Calculated properties

| formula | symmetry | case | functional | remark | result |
|---|---|---|---|---|---|
| Sr2CoAuP2 | P-6m2, No. 187 | - | WC | - | E_f -0.77 eV atom⁻¹ |
| tantalum monohydride | Cccm, No. 66 | - | PET-MAD-S 1.6 (machine-learned potential) | - | E_f -0.18 eV atom⁻¹ |
| MgZn4Se2Te3 | I-4m2 | -1.2% uniaxial strain along [001] | HSE06 hybrid DFT | - | atomic volume 27.2 Å3/atom |
| ordered Cd0.8Hg0.2S0.2Te0.8 | R3m, No. 160 | - | PET-OMAD-S (machine-learned potential) | without LO-TO splitting | ω_max(Γ) 262 cm-1 |
| AuCuAl2Te4 | I-42m, No. 121 | - | HISS | - | atomic volume 28.5 Å3/atom |
| Ge2MnSe4 | R-3m, No. 166 | 2 GPa | HSE06 hybrid DFT | - | calculated VBM–CBM gap 0.00 eV |
| TiAs2S6 | R3, No. 146 | biaxial ε∥ = -0.75%, (0001) plane | rVV10 | - | strain energy per atom 0.633 meV/atom; average in-plane stress (tensile positive) -0.561 GPa |
| ordered MgS0.5Se0.5 | I-42d, No. 122 | - | DFT (PBEsol) | - | E_f -1.31 eV atom⁻¹ |